First-principles data

r2SCAN+rVV10 predicts that bcc Cs(110) grown on orthorhombic CaTi2O4(001) has a work of separation of 0.58 J/m2, a minimum interfacial distance of 2.77 Å and a work function of the film minus that of the substrate of -0.72 eV.